DFT results

Q: What does r2SCAN give for CaFe4Sb12 [Im-3]?
A: The frequency of the uppermost Sb NQR line is 68.7 MHz.